First-principles data

We ran r²SCAN+rVV10, harmonic on Sc2SnF8 (space group Immm) and found that its lowest optical phonon frequency ω_opt(Γ) in r2SCAN (< 0 if imaginary) is 42 cm^-1, its highest zone-centre mode frequency from r²SCAN, neglecting LO–TO splitting is 605 cm^-1, its lowest r2SCAN phonon frequency at zone-boundary points q = G/2 (negative if imaginary) is -16 cm^-1 and its highest r2SCAN phonon frequency is 653 cm^-1.
We ran r2SCAN on TlMn2Cl6 (space group Pc, #7) and found that its net magnetic moment μ is 1.00 μ_B/atom.
We ran HSE06 on Mg2BeN2 (space group Ibam, #72) and found that its calculated minimum vertical gap between the valence and conduction bands is 4.52 eV, its crystallographic density Dx is 3.13 g/cm3 and its energy relative to competing phases is 160 meV per atom.
When VSI (space group P21/m, #11) (double counting: following, kelvin: 600) is calculated with PBEsol+DMFT at 600 K, the magnetic-ion contribution to the states at the poorer edge of the DMFT gap (0 if there is no gap or a wide band sets it) is 0.0 %.